Computed values

At the r2SCAN+rVV10 level, the reaction Ru(chd)(CO)2* + H2 → Ru(chd)(CO)(H2)* + CO (with the co-reactant's H-H bond parted) on amorphous Si3N4 with 4.3 NH2 and 4.3 NH per nm², carrying the product of Ru(chd)(CO)3 → Ru(chd)(CO)2* + CO (1.16 nm² periodic slab model) (remark: its edge-sharing tetrahedra may be unusually reactive; one patch of a glass that a learned potential made; the slab has a lower form) shows a length of the new Ru-H bond in the product of 1.57 Å.
According to r2SCAN+rVV10, the reaction Ru(C5H5)* + H2 → RuH* + CpH on amorphous SiO2 with 4.1 OH per nm², carrying the product of O-H* + RuCp2 → O-Ru(C5H5)* + CpH (1.45 nm² periodic slab model) (remark: one patch of a glass that a learned potential made; the precursor's own reaction is doubtful; the slab has a lower form) has a length of the new Ru-H bond in the product of 1.55 Å.
According to r2SCAN+rVV10, the reaction Ru(CO)3(dmbd·H)* + H2 → RuH(CO)3* + dmbd·H2 on amorphous Ta2O5 with 4.7 OH per nm², carrying the product of O-H* + Ru(dmbd)(CO)3 → O-Ru(CO)3(dmbd·H)* (1.27 nm² periodic slab model) (remark: one patch of a glass that a learned potential made; the precursor's own reaction is doubtful; the slab has a lower form) has a length of the new Ru-H bond in the product of 1.62 Å.
At the r2SCAN+rVV10 level, the reaction RuO3(OH)* + H2 → RuHO3* + H2O on hydroxylated monoclinic ZrO2(-111), with 4.5 bridging OH per nm², carrying the product of O-H* + RuO4 → O-RuO3(OH)* (1.33 nm² periodic slab model) shows a length of the new Ru-H bond in the product of 1.60 Å.
At the r2SCAN+rVV10 level, the reaction Ru(PhEt)(Et-chd·H)* + H2 → RuH(PhEt)* + Et-chd·H2 on a-TiO₂ with 4.1 OH groups per nm² after chemisorption of Ru(PhEt)(Et-chd) at a surface O-H site to form O-Ru(PhEt)(Et-chd·H)* (1.46 nm² periodic slab model) (remark: one patch of a glass that a learned potential made; the precursor's own reaction is doubtful) shows a length of the new Ru-H bond in the product of 1.62 Å.